* TaMoSe3Te (P3m1): rev-vdW-DF2 lattice constant a 3.431 Å, lattice constant c 13.24 Å
* Pb2SSe (R-3m), (11-20) surface, 8.5 Å film: hybrid DFT (HSE06) ionization energy 5.02 eV